Ni4GeSi, film with its surfaces parallel to the (010) planes, slab thickness of about 10 Å, indexed in the ordered cell, Ge atoms nearest the surface replaced with Pt / r²SCAN / density of states within about 0.2 eV of the Fermi energy: 0.685 states/eV per atom